First-principles data

- Si vacancy decorated with 4 H atoms near the interface of SiO₂ on Si-strained Si₀.₇₅Ge₀.₂₅(001), d_int = 3.5 Å (in Si₀.₇₅Ge₀.₂₅, from interface #1): r2SCAN (remark: one site in one model; shallow levels aren't counted) sole stable charge state within the Si₀.₇₅Ge₀.₂₅ band gap 0.00 e